PET-OMat-S (machine-learned potential) predicts that NbNi₂Sn(110) surface [Fm-3m] (13.0 Å slab) has a surface energy per unit area of 1.3 J m-2.
DFT-PBEsol predicts that Co₃Ni(11-20) surface [R-3m] (3.7 Å slab) has an electronic density of states near the Fermi level (within about 0.2 eV) of 1.491 states/eV per atom, a spin polarisation near the Fermi level of -77.25 % and a largest atomic spin magnetic moment of 1.929 μ_B.
DFT-PBEsol predicts that the (010) surface of PbSnSSe [Cm] (12.6 Å film) has a valence band maximum below the vacuum level of 4.7 eV.
DFT (LDA) predicts that a sheet of InGaSSe [P3m1] (4 layers) (remark: doubtful) has an E_vac − E_CBM of 5.2 eV.